Simulation summary

HSE06 ΔSCF on r2SCAN geometries run on monoclinic HfO2, Mg_Hf–C_O complex, charge -2, on the O site with 3 Hf at 2.04 to 2.14 Å, atom: Hf with 6 O at 2.13 to 2.19 Å and 1 C at 2.15 Å, 2.1 Å from the defect (remark: such values missed their lab check, which had only other elements; the frozen core may make Hf's shifts 10 to 20% too large) finished: core-level Hf 4f binding-energy shift (relative to the perfect crystal) = -1.25 eV
PBEsol ΔSCF on HSE06 geometries run on amorphous SiO2 capped with amorphous HfO2, Hf atom (bonded to 5 O at 1.96 to 2.28 Å and 2 H at 2.00 to 2.33 Å; bonded to the added H; 1.5 Å into the amorphous HfO2 from the interface) at an O vacancy with added 2 H (charge 0; 0.6 Å into the amorphous HfO2 from the interface) in a stack (remark: atoms' shifts narrowly missed their lab check; one small model of the interface; includes a wider rearrangement of the stack; the frozen core made Hf's shifts 21% too large in test molecules) finished: core-level Hf 4f binding-energy shift (relative to the same atom without the defect) = 0.12 eV, initial-state part of the Hf 4f shift (relative to the same atom without the defect) = 0.28 eV, final-state (screening) part of the Hf 4f shift (relative to the same atom without the defect) = -0.16 eV